{"compound": "Ba₂LaRuO₆", "space_group": "R3̄", "system": "+1% [112̄0] uniaxial strain", "method": "DFT-PBEsol", "remark": "not the ground state; without LO-TO splitting", "highest Γ-point phonon frequency [cm⁻¹]": 726}
{"compound": "Sr3Al2As3P", "space_group": "C2", "system": "-2.4% uniaxial strain along [100]", "method": "DFT-r2SCAN", "remark": "without LO-TO splitting", "highest Γ-point phonon frequency [cm⁻¹]": 388}
{"compound": "CaAgI₂Br", "space_group": "C2", "method": "r2SCAN+D3(BJ)", "remark": "without LO-TO splitting", "highest Γ-point phonon frequency [cm⁻¹]": 191}
{"compound": "LiCuSe", "space_group": "F4̄3m", "method": "SG4", "remark": "without LO-TO splitting", "highest Γ-point phonon frequency [cm⁻¹]": 346}
{"compound": "magnesium molybdate (MgMoO₄)", "space_group": "Cmcm", "method": "DFT-PBEsol", "remark": "without LO-TO splitting", "highest Γ-point phonon frequency [cm⁻¹]": 951}
{"compound": "V4In3", "space_group": "P6/mmm", "system": "on the lattice of Ti4In3", "method": "DFT-r2SCAN", "remark": "doubtful; without LO-TO splitting", "highest Γ-point phonon frequency [cm⁻¹]": 352}
{"compound": "Nb₆IrPd", "space_group": "I4/mmm", "method": "PET-OMat-S (machine-learned potential)", "remark": "without LO-TO splitting", "highest Γ-point phonon frequency [cm⁻¹]": 230}
{"compound": "Y₂H₂SeS₃", "space_group": "Pm", "system": "uniaxial [010] strain of +1.5%, laterally clamped", "method": "rVV10", "remark": "without LO-TO splitting", "highest Γ-point phonon frequency [cm⁻¹]": 2537}
{"compound": "Ba₂CuNiO₄", "space_group": "C2/m", "system": "(001) plane strained biaxially by -3%, remaining dimensions unchanged", "method": "DFT-HSE06", "remark": "without LO-TO splitting", "highest Γ-point phonon frequency [cm⁻¹]": 603}
{"compound": "YScGa₂N₄", "space_group": "P4/mmm", "system": "using the YScIn₂N₄ cell parameters", "method": "DFT-HSE06", "remark": "without LO-TO splitting", "highest Γ-point phonon frequency [cm⁻¹]": 533}
{"compound": "TiZnBi", "space_group": "I4/mmm", "system": "+5.4% shear strain between [110] and [001]", "method": "DFT-r2SCAN", "remark": "without LO-TO splitting", "highest Γ-point phonon frequency [cm⁻¹]": 267}
{"compound": "CaMg₂H₆", "space_group": "P4/mmm", "method": "AM05+SOC", "remark": "without LO-TO splitting", "highest Γ-point phonon frequency [cm⁻¹]": 1719}
{"compound": "LiMnSb", "space_group": "P4/nmm", "method": "MACE-MPA-0 (machine-learned potential)", "remark": "not the ground state; without LO-TO splitting", "highest Γ-point phonon frequency [cm⁻¹]": 289}
{"compound": "ZnSnTe₂", "space_group": "R3̄m", "method": "PET-OMAD-S (machine-learned potential)", "remark": "without LO-TO splitting", "highest Γ-point phonon frequency [cm⁻¹]": 138}
{"compound": "HfNiBi", "space_group": "F4̄3m", "system": "(110) in-plane biaxial strain of +3%", "method": "SevenNet-0 (machine-learned potential)", "remark": "without LO-TO splitting", "highest Γ-point phonon frequency [cm⁻¹]": 171}
{"compound": "Zr₂Nb₂Zn", "space_group": "I4/mmm", "method": "PET-OMAD-S (machine-learned potential)", "remark": "without LO-TO splitting", "highest Γ-point phonon frequency [cm⁻¹]": 205}
{"compound": "Nb₆As₅P", "space_group": "P6̄2m", "system": "using the Mo₆As₅P cell parameters", "method": "DFT-PBEsol", "remark": "without LO-TO splitting", "highest Γ-point phonon frequency [cm⁻¹]": 412}
{"compound": "VPt", "space_group": "P4/mmm", "system": "(001) in-plane biaxial strain of +2%", "method": "PET-OMat-S (machine-learned potential)", "remark": "without LO-TO splitting", "highest Γ-point phonon frequency [cm⁻¹]": 204}
{"compound": "PdAuAgIn₂", "space_group": "P3m1", "system": "using the NiAuAgIn₂ cell parameters", "method": "DFT-PBEsol", "remark": "without LO-TO splitting", "highest Γ-point phonon frequency [cm⁻¹]": 198}
{"compound": "ZrNi₆Al", "space_group": "P4/mmm", "system": "(110) in-plane biaxial strain of -1.5%", "method": "EAM (force field)", "remark": "without LO-TO splitting", "highest Γ-point phonon frequency [cm⁻¹]": 343}
{"compound": "RuPt", "space_group": "P4/mmm", "system": "strained +3.6% in shear between [100] and [001]", "method": "optB88-vdW", "remark": "without LO-TO splitting", "highest Γ-point phonon frequency [cm⁻¹]": 207}
{"compound": "AgBiOTe", "space_group": "P4/nmm", "system": "strained +1.5% in shear between [001] and [110]", "method": "DFT-PBEsol", "remark": "doubtful: the differences between the cells may be largely numerical noise or rounding; without LO-TO splitting", "highest Γ-point phonon frequency [cm⁻¹]": 363}
{"compound": "SnW₄S₃Se₇", "space_group": "P3m1", "system": "using the SnPt₄S₃Se₇ cell parameters", "method": "r2SCAN+rVV10", "remark": "without LO-TO splitting", "highest Γ-point phonon frequency [cm⁻¹]": 301}
{"compound": "chlorine monofluoride (ClF)", "space_group": "P2₁/c", "system": "at 3 GPa", "method": "r2SCAN+D3(BJ)", "remark": "without LO-TO splitting", "highest Γ-point phonon frequency [cm⁻¹]": 687}